Calculated properties

DD-r2SCAN predicts that a Pd dopant on an Al site in wurtzite aluminium nitride in P6₃mc (overall spin moment 3 μB when the defect charge is 0, 2 μB when it is -1) (remark: such values missed their lab check) has a full width at half maximum of the emission band at 0 K for electron capture at charge 0 of 0.52 eV and an emission FWHM at 0 K for hole capture in charge state -1 of 0.49 eV. r²SCAN gives a Si self-interstitial in 3C-carborundum in F4̄3m (overall spin moment 1 μB when the defect charge is +3, 2 μB when it is +2) (remark: the spin is unsure; depends on the cell's size; such values missed their lab check) a full width at half maximum of the emission band at 0 K for electron capture at charge +3 of 0.25 eV and an emission FWHM at 0 K for hole capture in charge state +2 of 0.27 eV. HSE06 predicts that the complex formed by a Ba dopant on a Hf site and a Ta dopant on a Hf site in m-hafnium(IV) oxide (overall spin moment 1 μB when the defect charge is -2, 2 μB when it is -3) (remark: the spin is unsure; the pair isn't bound at some charges; the host also self-traps holes; such values missed their lab check) has an emission FWHM at 0 K for hole capture in charge state -3 of 0.50 eV. HISS predicts that Al on Si's site next to Si on N's site in beta-Si3N4 in P63/m (on the N site with 3 Si neighbours at a mean 1.73 Å, net spin 1 μB at charge +3 and 0 μB at charge +2, in a metastable form at charge +3) (remark: it has rearranged away from the named sites; one charge is never the lowest (negative U); such values missed their lab check) has a full width at half maximum of the emission band at 0 K for electron capture at charge +3 of 0.65 eV.